Q: What does PBE0-D3(BJ)//ωB97X-D3(BJ) give for the gas-phase dissociative electron attachment e⁻ + BuPO3H2 → CH3CH2CH2CH2P(O)OH + OH⁻ (parent molecule: butylphosphonic acid) (remark: not checked against measurements)?
A: The thermochemical threshold energy at 0 K is 3.34 eV.

Task: estimate the CCSD(T)//ωB97X-D3(BJ) result for the gas-phase dissociative ionization e⁻ + SnMe(OH) → SnMe⁺ + OH + 2 e⁻ (remark: not checked against measurements).
Answer: thermochemical threshold energy at 0 K 10.75 eV